DFT results

Within rev-vdW-DF2, an ordered monolayer of the alkyne C8H6 (R-C≡CH → RCC* + ½ H2, R = phenyl) on Cu(100) (clean surface) (surface density 3.94 molecules per nm², 2 in each cell) (remark: not checked against measurements) is found to have a reaction energy per molecule (from the uncoated surface and the gas, negative if favourable) of -1.43 eV, a reaction energy per area (from the uncoated surface and the gas, negative if favourable) of -5.6 eV/nm² and a work function of the uncoated surface of 4.84 eV. Within r2SCAN+rVV10 on rev-vdW-DF2 geometries, an ordered monolayer of the phosphonic acid C12H11O3P (R-PO(OH)2 → RPO3H* + ½ H2, R = biphenyl-4-yl) on Ag(111) (clean surface) (surface density 3.97 molecules per nm², 2 in each cell) (remark: not checked against measurements) is found to have a reaction energy per molecule (from the uncoated surface and the gas, negative if favourable) of -2.05 eV and a work function of the uncoated surface of 4.55 eV. Within BEEF-vdW on rev-vdW-DF2 geometries, an ordered monolayer of the phosphonic acid C18H39O3P (R-PO(OH)2 → RPO3H* + ½ H2, R = octadecyl) on Ir(111) (clean surface) (surface density 5.24 molecules per nm², 1 in each cell) (remark: not checked against measurements; a thicker slab probably binds a little more strongly) is found to have a reaction energy per molecule (from the uncoated surface and the gas, negative if favourable) of -1.94 eV. Within optB88-vdW on rev-vdW-DF2 geometries, an ordered monolayer of the sulfonic acid C12H26O3S (R-SO3H → RSO3* + H*, R = dodecyl, H* on a surface anion) on clean MgO(100) surface (surface density 3.79 molecules per nm², 1 in each cell) (remark: not checked against measurements) is found to have a reaction energy per molecule (from the uncoated surface and the gas, negative if favourable) of -3.20 eV.